Simulation summary

Within ωB97X-D3(BJ), the gas-phase oxidative addition MoI4 + HI → MoHI5 is found to have a d(I–H) of the broken bond in the product of 2.32 Å, a Mayer's bond order for the ruptured iodine-hydrogen bond in the reaction product of 0.05, a new Mo–I bond length in the product of 2.66 Å, a Mayer's bond order for the new molybdenum-iodine bond in the reaction product of 1.15, a new Mo–H bond length in the product of 1.63 Å and a Mayer's bond order for the new molybdenum-hydrogen bond in the reaction product of 0.75.